DFT results

| crystal | symmetry | theory | remark | energy of mixing ΔE_mix (reference states: Ba2SnTiO6 and Sr2SnTiO6, both in space group Fm-3m) [meV per atom] |
|---|---|---|---|---|
| cubic TiSnSrBaO6 | F-43m | HSE | doubtful: it includes the strain energy of another functional's geometry | 4.762 |